[harmonic transition-state theory on optB88-vdW//rev-vdW-DF2] elementary step Si2H6* + F* ⟶ SiH3SiH2* + HF* on F-precovered Mo(110) at 10.7 F per nm², surface cell area 1.12 nm² (remark: the same calculation in rev-vdW-DF2 missed its lab check on clean surfaces' barriers; an adsorbed state may be short-lived; the layer rearranges into a higher form than its reference, and a lower one may exist; the layer has a lower arrangement that the search missed): log10 of the backward rate constant in s⁻¹ (300 °C, per site at unit coverages) = -1.2
[harmonic transition-state theory on optB88-vdW//rev-vdW-DF2] *AlH2F → *AlHF + *H over Ru(0001) (remark: the same calculation in rev-vdW-DF2 missed its lab check on barriers): log10 of the backward rate constant in s⁻¹ (300 °C, per site at unit coverages) = 12.6, log10 of the reaction probability per collision from the gas (300 °C) = 0.0